## NaDyO2 [C2/c, monoclinic]
r²SCAN results
formation energy: -3.08 eV/atom

## Ag2CdSiTe3S [Cm]
HSEsol results
calculated least direct gap: 1.20 eV
calculated band gap with spin-orbit coupling: 1.09 eV
density: 5.73 g/cm³
energy above competing phases: 57 meV/atom

## Cu3MgFe2O8 [C2/m, monoclinic]
r²SCAN+U results
formation energy: -1.23 eV/atom

## BiBO3 [P21/c, monoclinic]
AMSET without the carriers' screening of phonons (r²SCAN's bands fitted to HSE06's, with spin-orbit coupling) results
share of polar phonons in the pure crystal's scattering of holes at 600 K: 98 %
ratio of the best axis's peak power factor with holes at 600 K by AMSET to the worst axis's at that doping: 2.8
peak power factor with holes at 600 K by AMSET along the best axis: 2.2 μW/(cm K²)
conductivity with 10¹⁹ holes per cm³ at 600 K by AMSET: 4 S/cm
mobility with 10¹⁹ holes per cm³ at 600 K by AMSET: 2 cm²/(V s)

## Ga3AlP4 [P-43m]
ensemble Monte Carlo (on r²SCAN's valleys corrected by HSE06) results
drift velocity of electrons at 100 kV/cm and 600 K: 0.54 10⁷ cm/s

## PuPd8 [I4/mmm, tetragonal]
r²SCAN results
bulk modulus: 165 GPa

## CdIn2Pb3 [Cmmm, orthorhombic]
r²SCAN results
formation energy: 0.04 eV/atom

## Pb3SnTe4 [P4/mmm]
derived from perturbation theory for the dielectric response (r²SCAN) results
largest principal refractive index: 5.33
mean Born charge of Sn: 6.86 e

## Cu2CdSiSe2S2 [C2, monoclinic], temperature: 300, mass of: Cd, mass: 65.4
Boltzmann equation in r²SCAN, with Cd's mass set to 65.4 results
share of the lattice thermal conductivity that is tunnelling between modes at 300 K by the Boltzmann equation in r2SCAN, with one element's mass changed: 3.15 %
share of the heat-carrying phonons' scattering that is by four-phonon collisions at 300 K by the Boltzmann equation in r2SCAN, with one element's mass changed: 14.6 %
free path beyond which half of the heat is carried at 300 K by the Boltzmann equation in r2SCAN, with one element's mass changed: 111.9 nm
lattice thermal conductivity along a at 300 K by the Boltzmann equation in r2SCAN, with one element's mass changed: 3.29 W/(m K)
lattice thermal conductivity along b at 300 K by the Boltzmann equation in r2SCAN, with one element's mass changed: 3.49 W/(m K)
lattice thermal conductivity along c at 300 K by the Boltzmann equation in r2SCAN, with one element's mass changed: 3.65 W/(m K)

## K2La2Ti3O10 [I4/mmm, tetragonal]
Meep, on r²SCAN with the gap of HSE06 results
efficiency of a flat lens's zone at 532 nm: 35.7 %

## MgCdZn2Te4(110) surface [I-4, tetragonal]
r²SCAN+rVV10 results
surface energy: 0.43 J/m2

## defect chalcopyrite CdAl2Se4 [I-4, tetragonal]
AMSET without the carriers' screening of phonons (r²SCAN's bands fitted to HSE06's, with spin-orbit coupling) results
mobility of holes at 600 K by AMSET: 3 cm²/(V s)
peak power factor with holes at 600 K by AMSET: 7.3 μW/(cm K²)
Seebeck coefficient with 10¹⁹ holes per cm³ at 600 K by AMSET: 522 μV/K
peak figure of merit with holes at 600 K for an assumed lattice: 0.36
mobility of holes at 600 K by AMSET along the second-best axis: 3 cm²/(V s)
rate at which polar phonons scatter holes in the pure crystal at 600 K: 286.5 per ps

## Ti2SnO6 [P-31m]
G₀W₀@r²SCAN (with r²SCAN's spin-orbit coupling added) results
calculated least direct gap by G0W0 with spin-orbit coupling: 4.10 eV
calculated excess of the least direct gap over the band gap by G0W0 with spin-orbit coupling: 0.48 eV

## Y3In5O12 [Ia-3d]
HSE results
calculated band gap: 3.46 eV

## zinc-blende GaAs [F-43m]
Boltzmann equation in r²SCAN results
share of the lattice thermal conductivity that is tunnelling between modes at 300 K by the Boltzmann equation in r2SCAN: 0.28 %
ratio of the best direction's lattice thermal conductivity to the worst's at 300 K by the Boltzmann equation in r2SCAN: 1.00
lattice thermal conductivity in r2SCAN at 300 K in the worst direction: 44.3 W/(m K)
mean width of the phonons, as a share of their frequency, at 300 K by the Boltzmann equation in r2SCAN: 0.47 %
mean lattice thermal conductivity at 300 K by the Boltzmann equation in r2SCAN: 44.31 W/(m K)
observed: thermal conductivity 46 W/(m K) (typical value)

## TbAuSb2 [P4/nmm, tetragonal]
r²SCAN, with independent particles results
film's extinction coefficient k at 193 nm: 2.13
film's refractive index n at 193 nm: 1.44
thickness for an optical density of 3 at 193 nm: 51 nm

## Hg5Pb [Pmmn, orthorhombic]
r²SCAN+rVV10, for the best-conducting or the mean polarisation results
energy of the lowest plasmon for the best-conducting or the mean polarisation: 9.36 eV

## Ti4ON [Fdd2], spin-orbit: if heavy
linear response in r²SCAN results
electron-phonon coupling λ: 0.41

## YCu6O8Cl [Fm-3m]
r²SCAN results
net magnetic moment: 0.12 μB/atom

## Nd5AsTe4 [I4/mmm, tetragonal]
r²SCAN+rVV10 results
remark: 4f moments left out
net magnetic moment: 0.00 μB/atom

## InSiSe3 [R-3, rhombohedral]
HSE results
calculated band gap: 1.67 eV

## HfVO4 [P2/c, monoclinic]
r²SCAN+U results
density: 7.90 g/cm³
energy above competing phases: 13 meV/atom

## full-Heusler Co2ZrSn(110) surface
r²SCAN results
work function: 4.12 eV

## Y2Be2SiO7 [P-421m]
r²SCAN results
shear modulus: 97 GPa
Young's modulus: 245 GPa

## Ra3Al3N5 [C2/c, monoclinic]
HSE results
calculated band gap: 2.32 eV

## ZrSnO4 [Cmmm]
r²SCAN results
electronic permittivity by r2SCAN: 4.32

## MnCr2S4 [C2/m, monoclinic]
r²SCAN results
formation energy: -1.08 eV/atom

## MnP-type MoAs [Pnma]
GGA-PBEsol results
formation energy: -0.29 eV/atom

## Hf2CuGe2 [C2/m, monoclinic]
r²SCAN results
volume: 16.7 Å³/atom

## Sc3Si5(10-10) surface [P-62m, hexagonal]
r²SCAN results
surface energy: 1.04 J/m2

## CsYP4O12 [C2/c, monoclinic]
the Bethe-Salpeter equation (on r²SCAN's bands) results
binding energy of the lowest singlet exciton by the Bethe-Salpeter equation: 1.077 eV
height of the first bright exciton above the lowest singlet: 383 meV
separation of the lowest singlet from the first that isn't dark: 0.000 meV
total oscillator strength of the first bright exciton: 0.19 per nm³
best-polarised oscillator strength of the first bright exciton: 0.56 per nm³
height of the lowest singlet exciton above the lowest triplet: 90.0 meV

## Y2BC2(001) surface [I4/mmm, tetragonal]
GGA-PBEsol results
work function: 2.97 eV